DFT results

| formula | system | method | remark | ¹⁷O quadrupole coupling constant (C_Q) [MHz] | η (EFG) |
|---|---|---|---|---|---|
| melt-quenched amorphous InGaZnO₄ (quench rate 270 K/ps) | O atom (bonded to 1 In and 3 Zn; 3.68 Å from the defect) at interstitial H (charge +1; as a hydroxyl; nearest metals In at 2.7 Å, Zn at 2.8 Å, In at 2.8 Å, In at 3.1 Å and In at 3.1 Å) | DFT (r2SCAN) | such values missed their lab check; a learned potential made the glass; includes a lasting rearrangement of the glass | 1.21 | 0.39 |